Simulation summary

Q: What does r2SCAN+rVV10 give for glassy Ge15As35Te50 (remark: a learned potential made the glass)?
A: The density is 5.267 g/cm³, the Young's modulus is 20.4 GPa, the mean coordination is 2.70, the mean bond length is 2.614 Å and the formation energy is 0.0862 eV/atom.

Q: What does r2SCAN with HSE06's shift give for glassy Ga15Te77Se8 (remark: a learned potential made the glass)?
A: The refractive index at 1550 nm is 4.313.

Task: estimate the DFT-r2SCAN result for glassy 78HfO2·22La2O3 (remark: a learned potential made the glass).
Answer: static dielectric constant 22.6

Task: estimate the r2SCAN+rVV10 result for glassy Ge25As17Te14Se44 (remark: a learned potential made the glass).
Answer: density 4.562 g/cm³, Young's modulus 18.9 GPa, mean coordination 2.65, mean bond length 2.458 Å and formation energy -0.0925 eV/atom

Q: What does r2SCAN+rVV10 give for amorphous Hf56Y34Ta10 oxide (remark: a learned potential made the glass)?
A: The density is 7.996 g/cm³, the Young's modulus is 129 GPa, the mean coordination of the cations is 6.45, the mean bond length is 2.170 Å and the formation energy is -3.72 eV/atom.

Q: What does r2SCAN with HSE06's shift give for amorphous Hf59La41 oxynitride with 21% N (remark: a learned potential made the glass)?
A: The calculated Tauc gap is 3.92 eV and the refractive index at 633 nm is 2.208.

Q: What does DFT-r2SCAN give for glassy 81.7SnO2·14.2In2O3·4.1Al2O3 (remark: a learned potential made the glass)?
A: The static dielectric constant is 14.6.

Q: What does DFT-r2SCAN give for glassy 68SnO2·23HfO2·9ZnO (remark: a learned potential made the glass)?
A: The static dielectric constant is 15.6.